Zn₃CdTe₄ (P4̄m2)
functional: r2SCAN
calculated energy gap: 1.5 eV

RuLa₂Ca (Pnma)
functional: r2SCAN
volume per atom: 32 Å³/atom